Simulation summary

Task: estimate the PET-OMat-S+D3(BJ) (machine-learned potential) result for GeBiSe3 (P-31m).
Answer: bulk modulus B 24 GPa